{"formula": "a-InGaZnO₄ model prepared by cooling at 3 K/ps", "case": "O atom (bonded to 2 Ga and 1 Zn at 1.80 to 2.00 Å), quenched structure 1, no defects", "xc": "r2SCAN", "remark": "such values missed their lab check; a learned potential made the glass", "¹⁷O NMR quadrupolar coupling parameter C_Q [MHz]": 4.76, "asymmetry ηQ of the quadrupole coupling tensor": 0.62}